Simulation summary

tetragonal CoMn3Te4 (No. 121); r2SCAN+rVV10; volumetric mass density 5.15 g cm⁻³; E_compound − E_competing phases 72 meV/atom; atomisation energy per atom 3.55 eV per atom
PbBiO2I (Cmcm); r2SCAN+rVV10; calculated direct band gap 2.77 eV